Simulation summary

PBEsol ΔSCF on r²SCAN+rVV10 geometries run on O-covered Mo(110) (0.50 ML, threefold sites, 2×1), Cl atom (bonded to 3 Mo of the surface; one of 2 alike) of reacted Cl2 (split into 2 × Cl (on Mo)), coverage 0.89 per nm² (remark: not checked against measurements; other products may be lower) finished: change in Cl 2p3/2 binding energy from that of Cl bonded to Cl in Cl2 vapour, after adding the surface's pre-adsorption work function = -3.71 eV
PBEsol ΔSCF on r²SCAN+rVV10 geometries run on α-quartz SiO2(0001) surface at a geminal hydroxyl coverage of 9.7 nm⁻², Cl atom (bonded to Hf; one of 4 alike) of intact adsorbed HfCl4, coverage 0.70 per nm² (remark: not checked against measurements) finished: Cl 2p3/2 core-electron binding energy shift (ΔCEBE) relative to Cl bound to Hf in an isolated HfCl4 molecule = -1.94 eV
r²SCAN ΔSCF on r²SCAN+rVV10 geometries run on hydroxylated α-Al2O3(0001), with 15.3 bridging OH per nm², Cl atom (in ClHf; bonded to Hf) of the adsorbed product of the step O-H* + (O)2HfCl2* → (O)3HfCl* + HCl (earlier: HfCl4 binds at O-H and loses Cl as HCl, then the grafted group loses Cl as HCl to another O-H), coverage 0.73 per nm² (remark: not checked against measurements; the product may have lower forms) finished: Cl 2p3/2 core-electron binding energy shift (ΔCEBE) relative to Cl bound to Hf in an isolated HfCl4 molecule = -3.11 eV, Cl 2p3/2 BE shift, initial-state part (reference: Cl bonded to Hf in gas-phase HfCl4) = -2.46 eV, final-state effect on the Cl 2p3/2 core-electron binding energy shift from Cl bonded to Hf in gaseous HfCl4 = -0.65 eV